First-principles data

ZrIrGa₂ (Cmcm, no. 63); GGA-PBEsol; bulk modulus B0: 164 GPa
SrPt₂CuSi₂ (P-3m1, no. 164), Ge atom occupying a Si lattice site, 1 out of 8; HSE; substitutional energy: 0.3 eV
EuRhAl₄SiGe (I4/mmm, no. 139); GGA-PBEsol; theoretical density: 5.381 g/cm³; mean nearest-neighbor separation: 2.552 Å; a-axis lattice constant: 5.889 Å; unit cell dimension c: 16.50 Å; average bond length from Si to its 5 closest atoms: 2.538 Å; average bond length from Ge to its 5 closest atoms: 2.573 Å
SrCu₃Ge₂ (C2/m, no. 12); r2SCAN+D3(BJ)-ATM; density of states N(E) averaged over approximately EF ± 0.4 eV: 0.383 states/eV per atom